DFT results

* acid hydrolysis of the Si–O bond in SiF3-OAl(OH)2(H2O) (aluminum silicate cluster model) with H3O⁺ in aqueous solution, 3 additional explicit water molecules, 1 M etchant, associative mechanism: ωB97M-V/SMD//B3LYP-D4 (remark: this method missed its lab check; the metal has fewer neighbors than in many solids, so may react far more easily than its film; the metal may hold too few waters; forms with a further bridge, which can be much lower, were left out) gas-phase electronic part of the Gibbs energy barrier at 25 °C 167.9 kJ/mol, continuum solvation part of the Gibbs energy barrier at 25 °C -121.4 kJ/mol, zero-point part of the Gibbs energy barrier at 25 °C -8.2 kJ/mol, thermal enthalpy part of the Gibbs energy barrier at 25 °C -3.2 kJ/mol, entropic (-TΔS) part of the Gibbs energy barrier at 25 °C 6.7 kJ/mol
* aqueous cleavage of the Si-O bond of Si(OH)2-O in the ring Si(OH)2O(SiH2O)3 (a cluster model of SiO2) by HF with HCl, associative mechanism, 3 additional explicit waters, preformed etchant complex at 1 mol/L: ωB97M-V/SMD//B3LYP-D4 (remark: this method missed its lab check) gas-phase electronic part of the Gibbs energy barrier at 25 °C -14.7 kJ/mol, continuum solvation part of the Gibbs energy barrier at 25 °C -1.9 kJ/mol, zero-point part of the Gibbs energy barrier at 25 °C 9.3 kJ/mol, thermal enthalpy part of the Gibbs energy barrier at 25 °C -1.1 kJ/mol, entropic (-TΔS) part of the Gibbs energy barrier at 25 °C 62.1 kJ/mol
* H3O⁺-assisted cleavage of the Hf–N bond in Hf(OH)3-NHHf(OH)3 (a model cluster for the oxidized hafnium nitride surface) by HF in water, 3 extra explicit H2O, [preassociated etchant] = 1 M, via initial coordination of the entering group to the metal: ωB97M-V/SMD//B3LYP-D4 (remark: this method missed its lab check; the metal has fewer neighbors than in many solids, so may react far more easily than its film; the metal may hold too few waters; ωB97M-V's barriers on metals are below measured ones; forms with a further bridge, which can be much lower, were left out) gas-phase electronic part of the Gibbs energy barrier at 25 °C 98.2 kJ/mol, continuum solvation part of the Gibbs energy barrier at 25 °C -39.7 kJ/mol, zero-point part of the Gibbs energy barrier at 25 °C -2.3 kJ/mol, thermal enthalpy part of the Gibbs energy barrier at 25 °C -0.6 kJ/mol
* the aqueous cleavage of the Si-O bond of Si(CH3)(OH)2-OSiH3 (a cluster model of a low-k organosilicate) by water, 6 further explicit waters, in pure water, associative path: ωB97M-V/SMD//B3LYP-D4 (remark: this method missed its lab check) gas-phase electronic part of the Gibbs energy barrier at 25 °C 13.6 kJ/mol, continuum solvation part of the Gibbs energy barrier at 25 °C 22.9 kJ/mol, zero-point part of the Gibbs energy barrier at 25 °C 11.0 kJ/mol, thermal enthalpy part of the Gibbs energy barrier at 25 °C -7.8 kJ/mol, entropic (-TΔS) part of the Gibbs energy barrier at 25 °C 64.0 kJ/mol
* Si-Ge bond breaking by HF(aq) in SiGe modeled as a Si(OH)3-Ge(GeH3)3 cluster, 3 additional explicit water molecules, 1 M etchant, associative mechanism: ωB97M-V/SMD//B3LYP-D4 (remark: this method missed its lab check; ωB97M-V's barriers for Ge and SiGe are far above those from measured etch rates) gas-phase electronic part of the Gibbs energy barrier at 25 °C 6.2 kJ/mol, continuum solvation part of the Gibbs energy barrier at 25 °C -21.2 kJ/mol, zero-point part of the Gibbs energy barrier at 25 °C 6.0 kJ/mol, thermal enthalpy part of the Gibbs energy barrier at 25 °C -3.4 kJ/mol, entropic (-TΔS) part of the Gibbs energy barrier at 25 °C 60.7 kJ/mol
* the aqueous cleavage of the Ge-O bond of Ge(OH)3-OSiH3 (a cluster model of SiGe's oxide) by water, 2 further explicit waters, in pure water, associative path: ωB97M-V/SMD//B3LYP-D4 (remark: this method missed its lab check) gas-phase electronic part of the Gibbs energy barrier at 25 °C 3.9 kJ/mol, continuum solvation part of the Gibbs energy barrier at 25 °C -5.0 kJ/mol, zero-point part of the Gibbs energy barrier at 25 °C 7.4 kJ/mol, thermal enthalpy part of the Gibbs energy barrier at 25 °C -9.4 kJ/mol, entropic (-TΔS) part of the Gibbs energy barrier at 25 °C 65.6 kJ/mol
* reaction of OH⁻(aq) with the low-k SiOCH model cluster Si(CH3)F2-OSiH3 that cleaves the Si–O bond, 3 additional explicit water molecules, 1 M etchant, associative mechanism: ωB97M-V/SMD//B3LYP-D4 (remark: this method missed its lab check) gas-phase electronic part of the Gibbs energy barrier at 25 °C 32.3 kJ/mol, continuum solvation part of the Gibbs energy barrier at 25 °C 20.5 kJ/mol, zero-point part of the Gibbs energy barrier at 25 °C -3.4 kJ/mol, thermal enthalpy part of the Gibbs energy barrier at 25 °C -2.9 kJ/mol, entropic (-TΔS) part of the Gibbs energy barrier at 25 °C 4.6 kJ/mol
* Ti–O bond cleavage in Ti(OH)3-OTi(OH)3 (a cluster model of TiO2) by F⁻ in aqueous solution, 2 added explicit waters, c(etchant) = 1 mol/L, via initial addition of the new group to the metal: ωB97M-V/SMD//B3LYP-D4 (remark: this method missed its lab check; the metal has fewer neighbors than in many solids, so may react far more easily than its film; the metal may hold too few waters; ωB97M-V's barriers on metals are below measured ones; forms with a further bridge, which can be much lower, were left out) gas-phase electronic part of the Gibbs energy barrier at 25 °C 0.2 kJ/mol, continuum solvation part of the Gibbs energy barrier at 25 °C 47.6 kJ/mol, zero-point part of the Gibbs energy barrier at 25 °C -7.6 kJ/mol, thermal enthalpy part of the Gibbs energy barrier at 25 °C -2.1 kJ/mol, entropic (-TΔS) part of the Gibbs energy barrier at 25 °C 3.3 kJ/mol